DFT results

r²SCAN gives Ag₁₂Ga₃Sn [P4/mmm] an average interband ε₂ between 800 and 2500 nm of 32.